Simulation summary

Formula & Space group & System & Method & Result \\
\hline
(103) InSbSe$_{3}$ surface & Pnma, #62 & terminated by a half layer of Se, with Se, In, Sb, Se, Sb, InSe, a half layer of Se and Se beneath, from the bulk band edges & HSE06 hybrid DFT & ionization energy 6.14 eV \\
chalcocyanite (CuSO$_{4}$) & - & (010)-oriented surface, terminated by a half layer of Cu, with O beneath & r2SCAN meta-GGA & filled surface states above valence top 0.18 eV; empty surface states below conduction bottom 0.54 eV; tensile surface stress averaged over directions 0.0 N/m \\